Computed values

DFT-PBEsol gives a neutral tin-on-indium antisite defect (SnIn) (site 2 of 3) in Au₂In₃Sn in R3m, no. 160 (24-atom cell) a DOS within ~0.4 eV of EF of 0.363 states/eV per atom.